Crystal  Case  Method  Remark  Intrinsic atomic orbital charge on Rh [e]  Intrinsic atomic orbital charge on the ethanolamine ligand [e]  Mean intrinsic atomic orbital charge per water ligand [e]  Intrinsic atomic orbital charge on the most positive H [e]
aqueous [Rh(C2H7NO)(H2O)4]³⁺  octahedral, singlet, ligand bound by 1 alcohol OH and 1 amine N, protonated at coordinated alcohol O; ligand, in any protonation state: ethanolamine  ωB97M-V/SMD//B3LYP-D4 with no outer waters  a structure keeps a stray imaginary mode  1.37  0.69  0.24  0.456